r2SCAN+rVV10 gives an unsupported (101) nanosheet comprising 3 cationic layers of m-HfO₂ (P21/c) (clean slab) (remark: this method missed its lab check; the film left that phase as it relaxed, and what it became depends on the search) an interlayer relaxation between cation layers 1 and 2 relative to the bulk (numbered from the surface, averaged over both faces) of -10.5 %.
r2SCAN+rVV10 predicts that a slab model of the orthorhombic Pca21 ZrO₂ (111) surface (free-standing, 8 cation layers) (uncapped clean surfaces, c-axis polar) (remark: this method missed its lab check) has a Δd_1,2/d_bulk (cation layers counted from the positive-polarization face) of -0.6 %, a Δd_2,3/d_bulk (cation layers counted from the positive-polarization face) of 0.8 %, a Δd_3,4/d_bulk (cation layers counted from the positive-polarization face) of 0.7 %, a Δd_4,5/d_bulk (cation layers counted from the positive-polarization face) of 0.7 %, a Δd_5,6/d_bulk (cation layers counted from the positive-polarization face) of 0.7 % and a Δd_6,7/d_bulk (cation layers counted from the positive-polarization face) of 0.6 %.